First-principles data

Formula & System & Functional & Remark & Result \\
\hline
bare (100) face of TiN & reaction [C5H7O2]* + Ru(cymene)(chd) → [C5H7O2]Ru(cymene)* + chd (Ru(cymene)(chd) = (1,3-cyclohexadiene)(p-cymene)ruthenium) at a full inhibitor layer of acetylacetone (enol) (bound by Hacac → C5H7O2* + ½ H2; 3.4 per nm²), 1.78 nm² surface unit cell, gas-phase pressure of 10 Pa & transition-state theory on optB88-vdW//r2SCAN+rVV10 & not checked against measurements; from a constrained structure, not a true saddle; its electronic state is in doubt; the final products' energy is unknown; with estimated vibrations & base-10 logarithm of the per-site net rate in s⁻¹ at 150 °C, assuming no competing reactions -57.2; base-10 logarithm of the per-site net rate in s⁻¹ at 250 °C, assuming no competing reactions -46.7; base-10 logarithm of the per-site net rate in s⁻¹ at 350 °C, assuming no competing reactions -39.6 \\
bare molybdenum(110) & Si(NCO)4 adsorbed on a full inhibitor layer of aniline (bound by aniline → C6H6N* + ½ H2; 2.6 per nm²), less one molecule per cell,, in-plane cell area 1.54 nm² & r2SCAN+rVV10 & not checked against measurements & E_ads of the molecule (negative = bound) -2.90 eV \\
bare tungsten(110) & WF6 adsorbed on a full inhibitor layer of bis(dimethylamino)dimethylsilane (bound by SiMe2(NMe2)2 → SiC4H12N* + C2H6N*; 1.3 per nm²), less one molecule per cell,, in-plane cell area 1.48 nm² & optB88-vdW//r2SCAN+rVV10 & not checked against measurements & E_ads of the molecule (negative = bound) -2.48 eV \\
Si(110) slab with one H adsorbed on each Si atom of the top layer & reaction Si-H* + Hf(MeCp)2Me(OMe) → Si-Hf(MeCp)2(OMe)* + CH4 (Hf(MeCp)2Me(OMe) = methoxo(methyl)bis(methylcyclopentadienyl)hafnium), 1.25 nm² surface unit cell, gas-phase pressure of 10 Pa & transition-state theory on rev-vdW-DF2//r2SCAN+rVV10 & this method missed its lab check on sticking probabilities & base-10 logarithm of the per-site net rate in s⁻¹ at 150 °C, assuming no competing reactions -13.4; base-10 logarithm of the per-site net rate in s⁻¹ at 250 °C, assuming no competing reactions -11.3; base-10 logarithm of the per-site net rate in s⁻¹ at 350 °C, assuming no competing reactions -9.9; base-10 logarithm of the per-site net rate in s⁻¹ at 450 °C, assuming no competing reactions -8.8 \\
a-HfO2 with a surface OH coverage of 6.7 per nm² & reaction O-H* + SiMe2(nOct)(NMe2) → O-SiMe2(nOct)* + HNMe2 (SiMe2(nOct)(NMe2) = (dimethylamino)dimethyl(octyl)silane), 2.39 nm² surface unit cell, gas-phase pressure of 10 Pa & transition-state theory on rev-vdW-DF2//r2SCAN+rVV10 & this method missed its lab check on sticking probabilities; a lower path may exist; includes a rearrangement of the surface; one patch of a glass that a learned potential made & Arrhenius activation energy E_a with the adsorbed state as initial state, T = 250 °C 1.51 eV; log10(k/s⁻¹) from the adsorbed state at 250 °C -4.5 \\
bare copper(110) & MoO2Cl2 adsorbed on a full inhibitor layer of aniline (bound by aniline → C6H6N* + ½ H2; 3.7 per nm²), in-plane cell area 1.08 nm² & transition-state theory on r2SCAN+rVV10 & not checked against measurements; it binds more strongly between the inhibitors; rates may be too high at low temperature; with estimated vibrations & Arrhenius activation energy of molecular desorption at 400 °C 0.62 eV; base-10 logarithm of the Arrhenius A factor for non-dissociative desorption in s⁻¹ at 400 °C 16.4; log10(k_des/s⁻¹) for molecular desorption at 250 °C 10.4; log10(k_des/s⁻¹) for molecular desorption at 400 °C 11.8; log10(k_des/s⁻¹) for molecular desorption at 550 °C 12.6 \\
bare (100) face of TiC & reaction C4H9S* → C4H8 + SH* at a full inhibitor layer of butanethiol (bound by BuSH → C4H9S* + H*; 2.5 per nm²), in-plane cell area 1.21 nm² & transition-state theory on r2SCAN+rVV10 & this method missed its lab check on layers' densities and losses; the loss may only thin the layer & base-10 logarithm of the per-site net rate in s⁻¹ at 150 °C, assuming no competing reactions -1.5; base-10 logarithm of the per-site net rate in s⁻¹ at 250 °C, assuming no competing reactions 1.5; base-10 logarithm of the per-site net rate in s⁻¹ at 350 °C, assuming no competing reactions 3.6; base-10 logarithm of the per-site net rate in s⁻¹ at 450 °C, assuming no competing reactions 5.2 \\
a-Al2O3 with 7.2 F/nm² & tricarbonyl(trimethylenemethane)ruthenium adsorbed on a full inhibitor layer of aniline (bound by aniline → aniline*; 0.9 per nm²), 1.11 nm² surface unit cell, gas-phase pressure of 10 Pa & transition-state theory on rev-vdW-DF2//r2SCAN+rVV10 & not checked against measurements; one patch of a glass that a learned potential made; the slab has a lower form; with estimated vibrations & base-10 logarithm of the equilibrium fractional coverage of the intact adsorbate at 250 °C, without reactions -9.2 \\